Computed values

According to r2SCAN, MgSnI4 (#10) has a mass density of 4.49 g/cm3, an energy above the convex hull of competing phases of 14 meV per atom and an E_coh per atom of 2.53 eV per atom.
At the r2SCAN+rVV10 level, Bi2OF4 (#63) shows a mass density of 8.28 g/cm3, an energy above the convex hull of competing phases of 81 meV per atom and an E_coh per atom of 3.96 eV per atom.